First-principles data

## silicon-containing Σ = 3 (112)[1-10] symmetrical tilt boundary in face-centred cubic Rh, substituting for Rh, 5.65 solute atoms per nm²
r2SCAN meta-GGA results
remark: the solute changed the boundary's structure
minimum Si–Rh separation: 2.41 Å
minimum Si-Si internuclear distance: 2.69 Å
Bader charge of the Si solute: 1.01 e
additional expansion perpendicular to the boundary plane vs. the clean boundary: -0.17 Å